1. Al4PN2Sb (space group Pm): DFT (LDA) DOS within ~0.2 eV of EF 0.139 states/eV per atom
2. Ni-Cu-Pb compound NiCuPb2 (space group P-3m1): DFT-PBEsol DOS within ~0.2 eV of EF 0.539 states/eV per atom, mean magnitude of the group velocity on the Fermi surface 7.197 10⁵ m/s, GH 34.47 GPa, E_Hill 91.43 GPa, stiffness matrix element C11 120.6 GPa, stiffness matrix element C12 68.50 GPa
3. Ca-Zn-Sn compound CaZn2Sn (space group Fm-3m): DFT (LDA) DOS within ~0.2 eV of EF 0.258 states/eV per atom
4. V-Zn-In compound V2Zn5In (space group C222): DFT-r2SCAN DOS within ~0.2 eV of EF 0.343 states/eV per atom, spin polarisation in the vicinity of the Fermi level -87.52 %, maximum local spin moment 2.250 μ_B
5. niobium nitride (Nb4N5) (space group I4/m), biaxially strained by +0.8% in the (001) plane: DFT-r2SCAN DOS within ~0.2 eV of EF 0.218 states/eV per atom, ΔE vs. the undeformed cell 2.636 meV atom⁻¹, avg. in-plane stress (+ = tension) 4.495 GPa
6. Zr-V-W compound Zr2V2W3 (space group R-3m): DFT-PBEsol DOS within ~0.2 eV of EF 1.205 states/eV per atom, GH 50.77 GPa, E_Hill 140.6 GPa, stiffness matrix element C11 267.4 GPa, stiffness matrix element C12 160.8 GPa, stiffness matrix element C13 167.6 GPa
7. barium iron cobalt phosphide (BaFeCoP2) (space group I-4m2): DFT-HSE06 DOS within ~0.2 eV of EF 0.240 states/eV per atom, GH 72.92 GPa, E_Hill 177.1 GPa, stiffness matrix element C11 241.5 GPa, stiffness matrix element C12 47.45 GPa, stiffness matrix element C13 57.21 GPa
8. W-Ru-Cu compound WRu2Cu (space group Ama2): DFT-r2SCAN DOS within ~0.2 eV of EF 0.723 states/eV per atom
9. Ta-Al-W compound Ta4AlW5 (space group P4/mmm): DFT-HSE06 DOS within ~0.2 eV of EF 0.578 states/eV per atom
10. TaSi2C3 (space group Imm2): DFT (LDA) DOS within ~0.2 eV of EF 0.354 states/eV per atom
11. Ti-Al compound Ti4Al3 (space group P6/mmm), shear strain of +1.5% between the [1-100] and [0001] directions: DFT-PBEsol DOS within ~0.2 eV of EF 0.594 states/eV per atom, ΔE vs. the undeformed cell 1.027 meV atom⁻¹, τ 1.371 GPa
12. SbRh3 (space group Pm-3m), biaxially strained by -1.2% in the (001) plane: OFR2 DOS within ~0.2 eV of EF 0.532 states/eV per atom, mean magnitude of the group velocity on the Fermi surface 3.405 10⁵ m/s, ΔE vs. the undeformed cell 5.184 meV atom⁻¹, avg. in-plane stress (+ = tension) -4.489 GPa
13. Al5N3PAs (space group Imm2): vdW-DF-cx DOS within ~0.2 eV of EF 0.043 states/eV per atom
14. TiIr7 (space group Fm-3m), -1% biaxial strain in the (001) plane: HISS+SOC DOS within ~0.2 eV of EF 0.602 states/eV per atom, ΔE vs. the undeformed cell 6.024 meV atom⁻¹, avg. in-plane stress (+ = tension) -7.146 GPa
15. Zr4ZnC2Sb (space group P-6m2), at the lattice parameters of Zr4SnC2Sb: DFT-PBEsol DOS within ~0.2 eV of EF 0.580 states/eV per atom
16. V-Mn compound VMn2 (space group I4/mmm): SCAN DOS within ~0.2 eV of EF 1.047 states/eV per atom, mean magnitude of the group velocity on the Fermi surface 3.380 10⁵ m/s
17. HfScCu (space group P4/nmm): DFT-HSE06 DOS within ~0.2 eV of EF 0.738 states/eV per atom
18. Mg-Y-Zn-Al compound Mg3Y3Zn2Al (space group P-62m): DFT-PBEsol DOS within ~0.2 eV of EF 0.597 states/eV per atom
19. A15 Nb3In, under an applied pressure of 6 GPa: DFT-PBEsol DOS within ~0.2 eV of EF 1.492 states/eV per atom
20. Zr2VZn (space group P4/mmm), on the lattice of Ti2VZn: DFT-HSE06 DOS within ~0.2 eV of EF 0.728 states/eV per atom, mean magnitude of the group velocity on the Fermi surface 4.546 10⁵ m/s
21. In2NP (space group R3m): v2-sregTM DOS within ~0.2 eV of EF 0.113 states/eV per atom
22. Nb-Ni-Cu compound NbNi2Cu (space group P4/mmm): TPSS DOS within ~0.2 eV of EF 1.062 states/eV per atom, mean magnitude of the group velocity on the Fermi surface 2.708 10⁵ m/s
23. ordered CoGa0.5Al0.5 (space group Fm-3m): DFT-r2SCAN DOS within ~0.2 eV of EF 0.496 states/eV per atom, mean magnitude of the group velocity on the Fermi surface 2.840 10⁵ m/s, orientationally averaged unscreened plasma frequency 3.970 eV, direction-averaged ρλ 17.52 10⁻¹⁶ Ω m²
24. D019 YMg3 (space group P63/mmc): DFT-r2SCAN DOS within ~0.2 eV of EF 0.751 states/eV per atom
25. yttrium platinum telluride (Y2PtTe) (space group R-3m): DFT (LDA) DOS within ~0.2 eV of EF 0.587 states/eV per atom, mean magnitude of the group velocity on the Fermi surface 3.421 10⁵ m/s
26. V-Fe compound V3Fe (space group Pm-3n), biaxially strained by -0.75% in the (001) plane: DFT-PBEsol DOS within ~0.2 eV of EF 0.780 states/eV per atom, ΔE vs. the undeformed cell 2.117 meV atom⁻¹, avg. in-plane stress (+ = tension) -3.825 GPa
27. rhodium zinc antimonide (Rh3Zn2Sb) (space group P-3m1): DFT-r2SCAN DOS within ~0.2 eV of EF 0.514 states/eV per atom, orientationally averaged unscreened plasma frequency 4.516 eV, ab-plane unscreened plasma frequency 4.413 eV, ωp ∥ c 4.716 eV, direction-averaged ρλ 14.80 10⁻¹⁶ Ω m², ρλ figure of merit for basal-plane transport 14.89 10⁻¹⁶ Ω m²
28. Ti-Ru-Rh-Al compound TiRu2RhAl2 (space group Cmmm), uniaxial [010] strain of +2.4%: AM05 DOS within ~0.2 eV of EF 0.423 states/eV per atom
29. CoCu2In2 (space group P3m1): DFT-HSE06 DOS within ~0.2 eV of EF 0.310 states/eV per atom, spin polarisation in the vicinity of the Fermi level -32.67 %
30. Mg-Pt-Zn compound Mg2PtZn (space group P4/mmm): DFT-PBEsol DOS within ~0.2 eV of EF 0.300 states/eV per atom, GH 33.02 GPa, E_Hill 88.67 GPa, orientationally averaged unscreened plasma frequency 7.586 eV, ab-plane unscreened plasma frequency 7.695 eV, ωp ∥ c 7.363 eV
31. manganese cobalt germanide (Mn2CoGe) (space group F-43m): DFT (LDA) (remark: doubtful) DOS within ~0.2 eV of EF 1.033 states/eV per atom, mean magnitude of the group velocity on the Fermi surface 1.143 10⁵ m/s, spin polarisation in the vicinity of the Fermi level 76.14 %, maximum local spin moment 2.919 μ_B
32. lanthanum ruthenium carbide (LaRuC2) (space group Amm2), at the lattice parameters of LaCoC2: DFT-HSE06 DOS within ~0.2 eV of EF 0.312 states/eV per atom, mean magnitude of the group velocity on the Fermi surface 4.952 10⁵ m/s